Computed values

## HgGeSe [P3m1, no. 156], (112̄0) facet, film 7.9 angstroms in thickness
r²SCAN results
electron affinity: 3.9 eV

## WCu₄ [Pm, no. 6], neutral V_Cu center (next to 8 Cu and 2 W), 30 atoms per supercell
HSE results
density of states within about 0.4 eV of the Fermi level: 0.393 states/eV per atom

## BiSbS2I2 [Pmn21], sheet, 1 layer
r2SCAN+D3(BJ) results
remark: doubtful: the k-points may have missed a band edge, or a crossing of bands
ionization energy: 5.9 eV

## MoRu₃Al₂ [P4/mmm, no. 123], (110) facet, film 4.2 angstroms in thickness
DFT-LDA results
density of states within about 0.2 eV of the Fermi level: 1.197 states/eV per atom